{"formula": "AlCrMg14", "sg": "P-6m2", "xc": "r²SCAN", "field gradient Vzz (Al) [×10²¹ V/m²]": -0.09, "field gradient's asymmetry (Al)": 0.06, "quadrupole coupling size (Al) [MHz]": 0.335, "highest NQR line (Al) [MHz]": 0.100}